DFT results

At the hybrid DFT (HSE06) level, the (110) surface of Ti3Ni5 (space group P4/mmm) (6.5 Å film) shows a work function of 4.12 eV.

At the DFT (LDA) level, the (010) surface of Ba3Ag4Sn2 (space group C2/m) (7.2 Å film) shows a work function of 2.89 eV.